Simulation summary

[PBEsol on r2SCAN geometries] trimolybdenum silicide (Pm-3n, cubic), Rh diffusion via vacancies, Mo sublattice, paired with V_Mo, rich limits at the elemental references or the onset of spontaneous vacancy formation, other compounds not considered (remark: the same calculation in r2SCAN missed its lab check; an upper bound; diffusion in real samples may be far faster): Mo-rich activation energy for diffusion via equilibrium vacancies = 4.51 eV, Si-rich activation energy for diffusion via equilibrium vacancies = 4.02 eV
[r2SCAN] tantalum heminitride (P-31m, trigonal), Hf diffusion via vacancies, Ta sublattice, paired with V_Ta, rich limits at the elemental references or the onset of spontaneous vacancy formation, other compounds not considered (remark: this method missed its lab check; diffusion in real samples may be far faster): Ta-rich activation energy for diffusion via equilibrium vacancies = 6.24 eV, N-rich activation energy for diffusion via equilibrium vacancies = 4.69 eV
[r2SCAN] Mo3Al (Pm-3n, cubic), Sn diffusion via vacancies, Mo sublattice, paired with V_Mo, rich limits at the elemental references or the onset of spontaneous vacancy formation, other compounds not considered (remark: this method missed its lab check; an upper bound; diffusion in real samples may be far faster): Mo-rich activation energy for diffusion via equilibrium vacancies = 5.86 eV, Al-rich activation energy for diffusion via equilibrium vacancies = 5.52 eV
[r2SCAN] rhodium aluminide (Pm-3m, cubic), Ir diffusion via vacancies, initial Ir substitution on the Al sublattice with an Al vacancy, most stable pair places Ir on a Rh site, chemical-potential bounds set by the pure elements or zero vacancy formation energy, no other compounds considered (remark: this method missed its lab check; an upper bound; diffusion in real samples may be far faster): Rh-rich activation energy for diffusion via equilibrium vacancies = 2.07 eV, Al-rich activation energy for diffusion via equilibrium vacancies = 3.86 eV